Crystal & Symmetry & Functional & Absolute local spin moment on Cu including SOC [μ_B] & Magnitude of the Cm spin magnetic moment with spin-orbit coupling [μ_B] & Absolute local spin moment on S including SOC [μ_B] & Total spin magnetic moment with spin-orbit coupling [μB per formula unit] \\
\hline
orthorhombic FrCuCmS3 & #63 & r2SCAN+rVV10 & 0.28 & 6.34 & 0.13 & 5.84 \\